We ran r2SCAN+U on orthorhombic NaMg2TiF8 (Cmmm) and found that its magnetisation is 0.082 T. When tetragonal TiMo7 (P4/mmm) is calculated with r²SCAN, the mean Bader charge (Ti) is 1.19 e and the mean Bader charge (Mo) is -0.17 e. We ran r²SCAN on tetragonal Sc5Ni4Ga (P4/mmm) (remark: metallic, and in good metals electrons carry most of the heat) and found that its electronic thermal conductivity by Wiedemann Franz at 300 K is 44 W/(m K), its bulk over shear modulus is 2.28, its longitudinal sound speed is 5.65 km/s, its transverse sound speed is 2.97 km/s, its mean sound speed is 3.33 km/s, its Debye temperature is 391 K and its minimum lattice thermal conductivity is 1.0 W/(m K). When InAsO4·H2O (P-1) is calculated with r2SCAN shifted to the HSE06 gap, the refractive index at 589 nm (at 6° from c) is 1.74, the refractive index at 589 nm (at 33° from b) is 1.75 and the refractive index at 589 nm (at 52° from a) is 1.77.